Simulation summary

Formula & Space group & System & Functional & Remark & Result & measured \\
\hline
monoclinic Pd$_5$Ru & C2/m & uniaxially strained by +0.8% along [100] & SOGGA & - & volume 14.2 Å³/atom & - \\
scheelite SrWO4 & I41/a & +3% uniaxial strain along [110] & hybrid DFT (HSE06) & - & lattice constant c 11.90 Å; density 6.154 g/cm³; mean distance to the nearest neighbour 1.918 Å; shortest distance from O to its first shell of neighbours 1.784 Å; longest distance from O to its first shell of neighbours 1.788 Å; mean transverse strain -0.854 % & unstrained SrWO4 (scheelite type, I41/a): a = 5.4, c = 11.91 Å; unstrained SrWO4 (scheelite, I41/a): density 6.35 g/cm³ (calculated from X-ray cell) \\
orthorhombic CuC$_2$N$_3$ & Cmcm & uniaxially strained by +1% along [001] & HSE06+D3 & - & theoretical smallest direct gap 4.115 eV & - \\
monoclinic Zn$_2$HgTe$_3$ & Cm & Imm2 site ordering & hybrid DFT (HSE06) & - & energy relative to the Cc order 0.577 meV/atom & - \\
cubic AlCuIrZr & P$\bar{4}$3m & - & HLE17 & - & density of states within about 0.4 eV of the Fermi level 0.647 states/eV per atom & - \\
tetragonal Pd$_9$MnTa$_2$ & I4/mmm & - & DFT (r2SCAN) & not the ground state & theoretical band gap 0.00 eV & - \\
Rb2SiSb2 & Ibam & +1% biaxial strain in the (010) plane & SOGGA & - & energy relative to the unstrained cell 1.009 meV/atom; mean in-plane stress, positive in tension 0.440 GPa & - \\
tetragonal NiSr$_2$O$_4$ & I4/mmm & FM ordering & DFT (PBEsol) & - & lattice constant a 3.783 Å; lattice constant c 12.27 Å; density 5.636 g/cm³; mean distance to the nearest neighbour 2.066 Å & - \\
Ca6SnSiO2 & P4/mmm & P4/mmm order with 67% unlike pairs & DFT (PBEsol) & - & energy relative to the Fm-3m order -2.482 meV/atom & - \\
rhombohedral FeBaSb$_2$O$_6$ & R3 & - & DFT (r2SCAN) & - & volume 16.3 Å³/atom & - \\
orthorhombic MoNbB$_2$ & Amm2 & - & DFT (r2SCAN) & - & lattice constant a 3.120 Å; lattice constant b 3.228 Å; lattice constant c 8.609 Å; density 8.063 g/cm³; mean distance to the nearest neighbour 2.111 Å & - \\
tetragonal Ga$_4$InNaSe$_8$ & P$\bar{4}$2m & - & optB86b-vdW & doubtful: it includes the strain energy of another functional's geometry & energy of formation -0.61 eV/atom & - \\
tetragonal Nb$_2$AuCuAg$_4$Te$_8$ & I$\bar{4}$m2 & under an applied pressure of 3 GPa & hybrid DFT (HSE06) & - & volume 28.9 Å³/atom & - \\
C40 TiSi$_2$ & - & (10$\bar{1}$0)-plane biaxial strain: +2% & PET-MAD-S 1.6 (machine-learned potential) & - & energy relative to the unstrained cell 10.98 meV/atom; mean in-plane stress, positive in tension 6.138 GPa & - \\
hexagonal GeS$_2$ & P6$_3$/mmc & - & HSE06+D3(BJ) & doubtful: it includes the strain energy of another functional's geometry & energy relative to the P3121 structure 433.4 meV/atom & - \\
monoclinic Cd$_4$Pb$_2$Se$_3$Te$_3$ & Cm & under an applied pressure of 1.5 GPa & hybrid DFT (HSE06) & - & theoretical smallest direct gap 1.699 eV; hole mass (harmonic mean over directions) 0.687 m_e & - \\